crystal & case & theory & remark & ground-state IAO charge of Ge [e] \\
\hline
fully strained Si$_{0.5}$Ge$_{0.5}$ on Si(001) & Ge atom (bonded to 3 Si at 2.39 to 2.48 Å; 2.0 Å from the defect's centre; 7.8 Å into the Si0.5Ge0.5 from the other interface) at a Si vacancy (charge -2; 7.7 Å into the Si0.5Ge0.5 from the interface) in a stack & DFT-HSE06 & one small model of the interface; not converged with the cell's size & -0.20 \\
GeO$_{2}$/Ge(001) & Ge atom (bonded to 3 Ge at 2.47 to 2.49 Å; 0.0 Å from the defect's centre; 1.3 Å into the Ge from the interface) at a Ge dangling bond (backed by three Ge) (charge -1; 1.3 Å into the Ge from the interface) in a stack & DFT-HSE06 & one small model of the interface & -0.21 \\